When an O atom (neighbours Ga at 1.86 Å (which has 4 O), In at 2.03 Å (4 O), Zn at 2.14 Å (4 O); 2.02 Å from the defect) at an O vacancy holding one H (charge +1; as H on metal; the missing O was bonded to 1 In, 2 Ga and 1 Zn; nearest metals Ga at 2.0 Å, Ga at 2.0 Å, Zn at 2.1 Å, In at 2.4 Å and Zn at 3.7 Å) in underdense amorphous InGaZnO₄ of density 5.24 g/cm³ is calculated with r²SCAN (remark: not checked against measurements; a learned potential made the glass; the structure isn't a minimum in HSE06; without the cell's charged background, about 0.2 eV higher per unit of positive charge; with the core hole its sign may differ), the ΔEB(O 1s, initial state) with respect to the pristine-film O average is 0.00 eV and the initial-state O 1s core-level shift (CLS) from the same atom's binding energy in the pristine structure is 0.81 eV.